Computed values

Sr8Bi11SbO38 in P2
functional: r²SCANh
computed VBM–CBM gap: 1.57 eV

ZrCuSiAs-type LaZnAsO
functional: HSE06
N$_v$*K* for holes (HSE06): 1.3
smallest eigenvalue of the HSE06 hole effective mass tensor: 0.35 m₀
HSE06-calculated hole mass m$_h$ along the highest-mass direction: 2.62 m₀
min[E$_{VB1}$(k) − E$_{VB2}$(k)] for the top two valence bands near the VBM (HSE06): 0.17 eV
assured valence-band Fermi surface complexity factor N$_v$*K* from HSE06: 1.3
assured DOS mass m$_d$* for holes from HSE06: 0.60 m₀

(010)-oriented orthorhombic ScZr$_2$N$_3$ surface in Immm, No. 71
functional: r2SCAN
surface energy γ: 1.59 J/m²

trigonal Co$_2$AlSi$_2$ in P$\bar{3}$m1, No. 164, point defect N$_{i}$
functional: r2SCAN
binding energy for single-N insertion: -0.95 eV
change in cell volume induced by one extra nitrogen atom: 8.2 Å³
change in the cell's net magnetic moment due to a single nitrogen interstitial: 0.00 Bohr magnetons